We ran r2SCAN on HSE06 geometries on a complex of Ge at the Al position and S at the N position (Ge_{Al}–S_{N}) in wurtzite aluminum nitride (charge +1, spin 1/2, about Cs symmetry, nucleus: S with 3 Al at 2.23 to 2.27 Å and 1 Ge at 2.34 Å, part of the defect, 2.34 Å from the atom with the most spin) (remark: this charge is never the stable one) and found that its ³³S quadrupolar coupling constant CQ is -6.23 MHz and its spin density integrated over the atom's Voronoi cell is -0.006 electrons. When a complex of S at the O position and Ta at the Hf position (S_{O}–Ta_{Hf}) in monoclinic hafnium oxide [No. 14] (charge 0, spin 1/2, on the O site with 3 Hf at a mean 2.08 Å, about C1 symmetry, nucleus: S with 1 Ta at 2.32 Å, 2 Hf at 2.38 to 2.53 Å and 1 O at 2.66 Å, part of the defect, 2.32 Å from the atom with the most spin) is calculated with r2SCAN on HSE06 geometries (remark: the sign means little, as η is near 1), the ³³S quadrupolar coupling constant CQ is -6.65 MHz.